Computed values

formula & case & functional & remark & result \\
\hline
one added water molecule (whole or as two hydroxyls) in amorphous In-Zn oxide (In:Zn = 1:5) & at a site beside a void where it rests at charge 0 as two hydroxyls, with O bonded to Zn at 1.97 Å, Zn at 2.07 Å, Zn at 2.10 Å, and O bonded to Zn at 1.94 Å, Zn at 2.01 Å, In at 2.21 Å, Fermi level at the conduction band minimum, against water vapour & DFT-r2SCAN & a learned potential made the glass; not checked against measurements, and a related check on crystals missed; without dispersion; one site in one model & formation energy (charge 0) -1.38 eV \\
ring-C6 adsorbed on Si-terminated TaSi2(10-12) & ring-C6: a ring of bare carbon atoms & optB88-vdW//rev-vdW-DF2 & the same calculation in rev-vdW-DF2 missed its lab check; the surface itself rearranges & formation energy (against CH4(g) and H2(g)) 9.84 eV \\